Computed values

compound & system & functional & remark & result \\
\hline
the aqueous cleavage of the Sn-O bond of Sn(CH3)(OH)2-OSn(OH)2CH3 (a cluster model of a tin-oxo resist) by HO2⁻ (keeping its O-O bond) & 3 further explicit waters, etchant at 1 mol/L, a path on which the metal first binds the new group & LC-ωPBE-D3(BJ)/SMD//B3LYP-D4 & this method missed its lab check; no saddle was found, so a constrained structure stands in for it; includes the metal's uptake of water; the metal may hold too few waters; forms with a further bridge, which can be much lower, were left out & Gibbs energy of the third transition state relative to the separated reactants (Sn-O breaks, 25 °C) -7.8 kJ/mol \\
the aqueous cleavage of the Si-N bond of Si(NH2)3-NHSi(OH)3 (a cluster model of silicon nitride) by H3PO4 & 3 further explicit waters, etchant at 1 mol/L, associative path & LC-ωPBE-D3(BJ)/SMD//B3LYP-D4 & this method missed its lab check; in ωB97M-V/SMD it lies below a neighboring minimum, so is no barrier from that side & Gibbs energy of the third transition state relative to the separated reactants (H transfer, 25 °C) -57.4 kJ/mol \\
HF-mediated Si–O bond cleavage of Si(OH)F$_{2}$-OH in water & explicit solvation by 3 further H2O, 1 mol dm⁻³ etchant, by an associative mechanism & LC-ωPBE-D3(BJ)/SMD//B3LYP-D4 & this method missed its lab check; the vibrations don't confirm a saddle & Gibbs energy of the third transition state relative to the separated reactants (Si-O breaks, 25 °C) 31.5 kJ/mol \\
aqueous cleavage of the B-N bond of B(OH)2-NHBH2 (a cluster model of boron nitride) by acid hydrolysis with H3O⁺ & explicit solvation by 3 further H2O, 1 mol dm⁻³ etchant, by an associative mechanism & DLPNO-CCSD(T)/CBS//B3LYP-D4 plus ωB97M-V/SMD solvation & this method missed its lab check; in ωB97M-V/SMD it lies below a neighboring minimum, so is no barrier from that side; probably too high, as the hydronium must stay beside the bond & Gibbs energy of the third transition state relative to the separated reactants (B-N breaks and H transfer, 25 °C) 73.7 kJ/mol \\
HF-induced splitting of Si(OSiH$_{3}$)(OH)$_{2}$-OSiH$_{3}$ (SiO$_{2}$ model cluster) at its Si–O bond under aqueous conditions & explicit solvation by 6 further H2O, 1 mol dm⁻³ etchant, by an associative mechanism & PBE0-D3(BJ)/SMD//B3LYP-D4 & this method missed its lab check; in ωB97M-V/SMD it lies below a neighboring minimum, so is no barrier from that side & Gibbs energy of the third transition state relative to the separated reactants (Si-O breaks, 25 °C) 46.1 kJ/mol \\
aqueous cleavage of the Si-Si bond of SiH3-SiH3 (a cluster model of silicon) by F⁻ & explicit solvation by 3 further H2O, 1 mol dm⁻³ etchant, by an associative mechanism & r²SCAN-D4/SMD//B3LYP-D4 & this method missed its lab check; no saddle was found, so a constrained structure stands in for it & Gibbs energy of the third transition state relative to the separated reactants (Si-O forms, 25 °C) 93.0 kJ/mol \\
aqueous cleavage of the Ge-N bond of Ge(OH)3-NHGeH3 (a cluster model of germanium oxynitride) by F⁻ & explicit solvation by 3 further H2O, 1 mol dm⁻³ etchant, by an associative mechanism & r²SCAN-D4/SMD//B3LYP-D4 & this method missed its lab check; in ωB97M-V/SMD it lies below a neighboring minimum, so is no barrier from that side & Gibbs energy of the third transition state relative to the separated reactants (H transfer, 25 °C) 24.2 kJ/mol \\
HF$_{2}$⁻-mediated Si–N bond breaking in the Si(OH)F$_{2}$-NHSiH$_{3}$ cluster model of silicon nitride in water & explicit solvation by 3 further H2O, 1 mol dm⁻³ etchant, by an associative mechanism & LC-ωPBE-D3(BJ)/SMD//B3LYP-D4 & this method missed its lab check; no saddle was found, so a constrained structure stands in for it; in ωB97M-V/SMD it lies below a neighboring minimum, so is no barrier from that side & Gibbs energy of the third transition state relative to the separated reactants (Si-N breaks, 25 °C) -1.5 kJ/mol \\